First-principles data

Q: What does r²SCAN+rVV10 give for bare Rh(100) following oxygen adsorption, 0.9 × 10¹⁴ cm⁻² O added (periodic surface cell, 1.15 nm² in area) (remark: from a provisional projection; its electronic state is in doubt)?
A: The bond-averaged O-Rh ICOHP for added O atoms with Rh coordination number 4 is -2.26 eV and the ICOBI-derived mean bond order of O–Rh bonds formed by added O having 4 Rh in the first coordination shell is 0.33.